DFT results

[HSE06 + SOC] MgS0.5625Se0.1875Te0.25/Hg0.6875Mg0.3125S on InP(001): CBM of the second layer relative to the first layer = -1.842 eV, VBM of the first layer relative to the second layer = 0.093 eV, theoretical band gap Eg of the first layer = 3.049 eV, theoretical band gap Eg of the second layer = 1.300 eV
[r²SCAN+rVV10 with HSE06 band edges] orthorhombic Sb2Se3(100) covered by orthorhombic NbB(010) (remark: this method failed a lab check: a barrier's change between two metals on one substrate): barrier height ΦBn = 0.65 eV, barrier height ΦBp = 0.70 eV